Simulation summary

r2SCAN shifted to the HSE06 gap gives KYbW2O8 [C2/c] a refractive index at 589 nm (at 63° from c) of 1.91, a refractive index at 589 nm (at 22° from a) of 1.94 and a refractive index at 589 nm (along b) of 1.96. In experiments on it, the refractive index is 2.065 (monoclinic, single crystal, at 633 nm, middle principal value).

DFT (r2SCAN) predicts that PdCuGa<sub>2</sub> [P4/mmm] has a nearest neighbours (Cu–Ga) of 2.60 Å and a nearest neighbours (Pd–Ga) of 2.66 Å.

DFT (r2SCAN) gives Mg2Ru12P7 [P-6] a unscreened plasma energy of free electrons of 0.98 eV, a least unscreened plasma energy over polarisations of 0.84 eV, a lowest plasmon of 23.37 eV, a sunlight absorbed by an opaque piece of 45 %, a daylight through a 10 nm film of 18 % and a width of hyperbolic range of 0.00 eV.

r2SCAN+rVV10 predicts that SiSe<sub>2</sub> (silicon diselenide) [P-4m2] has an electron mass (in the ab plane) of 1.4 m_e and an electron mass (along c) of 0.43 m_e.

r2SCAN+SOC gives BiCd4O(BO3)3 [Cm] a valence spin splitting of 7 meV, a conduction spin splitting of 49 meV and a conduction spin splitting coefficient α of 0.62 eV Å.

DFT (r2SCAN) gives La<sub>2</sub>PdCu<sub>3</sub> [Pmm2] a permittivity at 633 nm (ε1) of -4.1 and a permittivity at 633 nm (ε2) of 8.6.

r2SCAN+U gives K<sub>3</sub>Cu<sub>2</sub>ZnF<sub>9</sub> [C2] a quadrupole coupling size (Zn) of 2.14 MHz and a highest NQR line (Zn) of 0.565 MHz.

DFT (r2SCAN) predicts that Ra2CeO4 [Pbam] has an electron density of states mass of 26 m_e, an effective density of conduction states at 300 K of 3.4e+21 per cm³, a distance to the next conduction band of 0.00 eV, a hole mass of 4.0 m_e, a hole density of states mass of 8.4 m_e and an effective density of valence states at 300 K of 6.1e+20 per cm³.

r2SCAN+rVV10 gives NaLiHg<sub>2</sub>Cl<sub>6</sub> [R-3] a distance to the next valence band of 0.00 eV.

DFT (r2SCAN) predicts that NbVCu [P21/m] has an energy of formation of 0.03 eV per atom.

DFT (r2SCAN) gives CoIr2 [Cmcm] a log moment slope with log volume of 1.35 and a hydrostatic bulk modulus of 297 GPa.

r2SCAN+rVV10 predicts that the 121Sb Mössbauer parameters of PuCdSb<sub>2</sub> [P4/nmm] has a mean isomer shift against InSb of -0.69 mm/s.

r2SCAN+U shifted to the HSE06 gap predicts that Sr6UO8 [Fm-3m] has a refractive index at long wavelengths of 1.86, an electronic permittivity of 3.45, a refractive index at 589 nm of 1.93, an onset of direct absorption at 1 per μm of 2.31 eV, a calculated onset above band gap of 0.39 eV and an onset of direct absorption at 10 per μm of 5.54 eV.

DFT (r2SCAN) predicts that Ni<sub>3</sub>Be<sub>2</sub>Si<sub>2</sub> [R3m] has a reflectance (450 nm) of 37 %, a reflectance (550 nm) of 51 %, a reflectance (633 nm) of 64 % and a reflectance (650 nm) of 65 %.

r2SCAN+SOC gives Sr<sub>2</sub>MgSe<sub>3</sub> [Pnma] a valence spin splitting of 0.00 meV, a valence spin splitting coefficient α of 0.00 eV Å, a conduction spin splitting of 0.00 meV and a conduction spin splitting coefficient α of 0.00 eV Å.

DFT (r2SCAN) gives CaMgPt2Ga2 [P-3m1] an electrons per atom (filled shells, Pt 5d) of 9.2, a band centre from the Fermi level (filled shells, Pt 5d) of -3.45 eV, an electrons per atom (filled shells, Ga 4s) of 1.4, a band centre from the Fermi level (filled shells, Ga 4s) of -6.68 eV, an electrons per atom (filled shells, Ga 4p) of 2.6 and a band centre from the Fermi level (filled shells, Ga 4p) of -3.19 eV.

DFT (r2SCAN) gives BaMg3(CO3)4 [R32] an elastic constant (C11) of 196 GPa, an elastic constant (C12) of 89.1 GPa, an elastic constant (C13) of 63.3 GPa, an elastic constant (C33) of 111 GPa, an elastic constant (C44) of 37.9 GPa and an elastic constant (C14) of 16.3 GPa.

r2SCAN+U+rVV10 predicts that CaCuCl4 [P21/c] has an electrons per atom (filled shells, Cu 3d) of 9.3, a band centre from the valence band top (filled shells, Cu 3d) of -3.26 eV, an electrons per atom (filled shells, Cl 3p) of 5.6 and a band centre from the valence band top (filled shells, Cl 3p) of -1.72 eV.

r2SCAN+rVV10 predicts that Sb2Te2S [Pnma] has a gap slope with pressure of -208 meV/GPa, a calculated gap slope with log volume of 3.76 eV, a calculated least direct gap slope with log volume of 3.22 eV and a hydrostatic bulk modulus of 18.0 GPa.

DFT (r2SCAN) gives K4TlNp3O12 [Im-3m] a nearest neighbours (Np–O) of 1.92 Å, a nearest neighbours (Tl–O) of 2.38 Å and a nearest neighbours (K–O) of 3.04 Å.

r2SCAN+rVV10 gives C<sub>10</sub>H<sub>10</sub>N<sub>2</sub>O<sub>7</sub>S<sub>2</sub>Zn<sub>2</sub> [C2/c] a hole density of states mass of 6.2 m_e, an effective density of valence states at 300 K of 3.9e+20 per cm³ and a distance to the next valence band of 0.00 eV.

DFT (r2SCAN) gives V<sub>2</sub>Ga [I4/mmm] an energy of formation of -0.25 eV per atom.

DFT (r2SCAN) predicts that Ca<sub>4</sub>AgAu<sub>5</sub> [P4/mmm] has an interband ε2 (3 eV) of 6.3 and an interband ε2 (5 eV) of 5.1.

DFT (r2SCAN) gives Pt<sub>3</sub>Ag [Cmmm] a unscreened plasma energy of free electrons of 7.12 eV, a least unscreened plasma energy over polarisations of 6.55 eV, a plasmonic quality −ε1/ε2 at 633 nm of 0.99, a sunlight absorbed by an opaque piece of 23 %, a daylight through a 10 nm film of 24 % and a width of hyperbolic range of 0.00 eV.